transition-state theory on rev-vdW-DF2//r2SCAN+rVV10 (no better than guessing on published processes) run on bare W(110) versus amorphous SiO2 with 4.1 OH per nm², initial uptake of HfCl4 after the inhibitor trimethoxy(propyl)silane (100 Pa; a full layer wherever it stays), precursor at 10 Pa (remark: this method missed its lab check on sticking probabilities; first steps on ideal surfaces, not a film's selectivity; one patch of a glass that a learned potential made; the slab has a lower form; this approach missed its lab check on selectivity) finished: log10 of the uptake rate on W(110) over that on SiO2 (150 °C) = 0.1